MGGAC run on rhombohedral Co2PdSn4 in R-3m, +1.5% biaxial strain parallel to (0001) finished: DOS within ~0.2 eV of E_F = 0.599 states/eV per atom
DFT-PBEsol run on CoPdAg2In in P3m1, +0.8% biaxial strain in the (0001) plane finished: lowest zone-center optical phonon frequency (negative if imaginary) = 90.77 1/cm